DFT results

formula & space group & case & method & remark & result \\
\hline
Mo substituted for Si at the coincidence interface of tetragonal MoSi$_{2}$(110) and the O-terminated α-quartz SiO$_{2}$(0001) surface & - & substituting on the most compressed Si site, one antisite atom per 1.59 nm², matched at 9:7 surface cells, rotated by 19°, SiO2 strained by 4.4% and 4% & DFT (r2SCAN) & not checked against measurements; an idealized interface, with no sites tried inside the SiO2; the partner has distorted & E$_{seg}$ relative to a substitutional site in bulk MoSi$_{2}$ (negative if bound) -1.25 eV \\
alpha-Al$_{2}$O$_{3}$ & R$\bar{3}$c, rhombohedral & Os$_\text{Al}$ center, charge +2, spin 3/2, about C3 symmetry, nucleus: Os with 6 O at 1.91 to 1.96 Å, part of the defect and with the most spin & r2SCAN on HSE06 geometries & - & Voronoi atomic spin population ρ 1.977 electrons \\